Simulation summary

According to r2SCAN, Ga2AlSb3 in Pmm2 has a unit-cell edge length a of 4.351 angstrom, a b of 13.05 angstrom and a lattice parameter c of 6.136 angstrom. According to r²SCAN+D3(BJ), Hf₂ZrSn₂S₁₀ in Cm has a unit-cell edge length a of 13.38 angstrom, a b of 3.642 angstrom and a lattice parameter c of 14.12 angstrom. According to r2SCAN, Y2Rh5P2 in P4/mmm has a D(E) averaged from about 0.4 eV below to about 0.4 eV above EF of 0.449 states/eV per atom. At the r²SCAN+D3(BJ) level, Bi substituting for S (site 4 of 4) in TaWS4 in R3m (1 in 16) shows a D(E) averaged from about 0.4 eV below to about 0.4 eV above EF of 0.248 states/eV per atom. At the vdW-DF2 level, the Ti₂RhSi₂(001) surface in C2/m (film thickness 7.9 Å) shows a specific surface energy of 1.67 J/m2. At the HSE06 level, NiFe₂Se₄ in C2/m (remark: doubtful) shows a max. atomic spin moment ms of 3.273 μB. According to r²SCAN+D4, Sr₂Au₃Ga₄Bi in P-4m2 has a D(E) averaged from about 0.4 eV below to about 0.4 eV above EF of 0.353 states/eV per atom. According to PBEsol, the Ti₂Ru(100) surface in I4/mmm (film thickness 6.1 Å) has an electron work function of 3.75 eV.